Calculated properties

| Crystal | Space group | System | Functional | Result | experimental value |
|---|---|---|---|---|---|
| Ni₃P₃O₁₁ | #14 | - | r2SCAN+U | volume 11.5 Å³ per atom | - |
| SrLa2Ni | C2/m | - | DFT (r2SCAN) | volume 37.8 Å³ per atom | - |
| Cs3Ce2AcTe6 | C2/m | - | r2SCAN+rVV10 shifted to the HSE06 gap | refractive index at 589 nm (perpendicular to the ab plane) 2.24; refractive index at 589 nm (along a) 2.35; refractive index at 589 nm (along b) 2.35 | - |
| AlBa₂SiP | #11 | - | r2SCAN+rVV10 | bulk modulus 33 GPa | - |
| AuPdLaSr | #38 | - | DFT (r2SCAN) | reflectance (450 nm) 45 %; reflectance (550 nm) 46 %; reflectance (633 nm) 44 %; reflectance (650 nm) 44 % | - |
| C₂₀H₂₄ | #148 | - | r2SCAN+rVV10 | mean Bader basin volume (C) 11.1 Å³; mean Bader basin volume (H) 6.7 Å³ | - |
| CrTiC | #189 | - | DFT (r2SCAN) | wavelength (dip in reflectance) 420 nm; reflectance (dip in reflectance) 49 % | - |
| SnSrGeO₅ | #15 | - | DFT (r2SCAN) | electron mass (at 12° from the normal to the bc plane) 0.38 m_e; electron mass (across that direction) 0.35 m_e | - |
| Y2Ni16Ga | R3m | - | DFT (r2SCAN) | field gradient Vzz (Ga) -0.11 ×10²¹ V/m²; field gradient's asymmetry (Ga) 0.00; quadrupole coupling size (Ga) 0.439 MHz; highest NQR line (Ga) 0.220 MHz | - |
| Zn₂Ti₃N | #213 | - | DFT (r2SCAN) | electrons per atom (filled shells, Ti 3d) 2.9; band centre from the Fermi level (filled shells, Ti 3d) -1.85 eV; electrons per atom (filled shells, Zn 3d) 9.9; band centre from the Fermi level (filled shells, Zn 3d) -7.30 eV; electrons per atom (filled shells, N 2p) 4.2; band centre from the Fermi level (filled shells, N 2p) -4.77 eV | - |
| WFeLi₂O₆ | #1 | - | hybrid DFT (HSE06) | computed band gap 1.32 eV | - |
| Li₂NaCs₂I₅ | #12 | - | r2SCAN shifted to the HSE06 gap + spin-orbit coupling | refractive index at long wavelengths 1.81; electronic permittivity 3.29; refractive index at 589 nm 1.86; birefringence at long wavelengths 0.007; birefringence at 589 nm 0.008; Abbe number 26 | - |
| Ag₂NbZrGe₄ | #99 | - | DFT (r2SCAN) | interband ε2 (0.5 eV) 21; interband ε2 (0.75 eV) 36; interband ε2 (1 eV) 38; interband ε2 (1.25 eV) 40; interband ε2 (1.5 eV) 34; interband ε2 (2 eV) 31 | - |
| Bi₂Ba₆IBr₃ | #12 | - | r2SCAN+rVV10 | formation energy -1.72 eV per atom | - |
| Ag₅IrMg₆ | #71 | - | DFT (r2SCAN) | states at Fermi level with spin-orbit coupling 0.31 per eV per atom | - |
| Ta2Ru5B2P | P4/mbm | - | DFT (r2SCAN) | quadrupole coupling size (B) 0.189 MHz; highest NQR line (B) 0.095 MHz; field gradient Vzz (P) 2.92 ×10²¹ V/m²; field gradient's asymmetry (P) 0.00 | - |
| C₉H₁₀ClN₃O | #2 | - | r2SCAN+rVV10 | distance to the next valence band 0.00 eV | - |
| NiMg₂LaCa | #123 | - | DFT (r2SCAN) | volume 27.4 Å³ per atom | - |
| Ba2Cu2Cm2Ti2O11 | P4/mmm | - | DFT (r2SCAN) | formation energy -2.87 eV per atom | - |
| CuZr₂ | #12 | - | DFT (r2SCAN) | elastic constant (C44) 46.7 GPa; elastic constant (C55) 54.8 GPa; elastic constant (C66) 13.4 GPa; elastic constant (C15) -5.0 GPa; elastic constant (C25) -4.7 GPa; elastic constant (C35) 17.6 GPa | - |
| BeLuKTe₃ | #63 | - | r2SCAN+rVV10 | energy above hull 42 meV/atom; cohesive energy 3.98 eV/atom; density 5.49 g/cm³; formation energy with spin-orbit coupling -1.151 eV/atom | - |
| Ni2Pd2SnSi | P4mm | 119Sn Mössbauer spectrum | DFT (r2SCAN) | isomer shift against CaSnO3 or SnO2 (Sn) 1.60 mm/s; quadrupole splitting (Sn) 0.64 mm/s; field gradient Vzz (Sn) -7.66 ×10²¹ V/m²; field gradient's asymmetry (Sn) 0.00 | - |
| Ga₂CuPt₄La | #166 | - | DFT (r2SCAN) | resistivity times mean free path along worst axis 33.5 ×10⁻¹⁶ Ω m² | - |
| Mn₇C₃ | #62 | - | DFT (r2SCAN) | density 6.83 g/cm³ | density = 7.356 g/cm³ (X-ray) |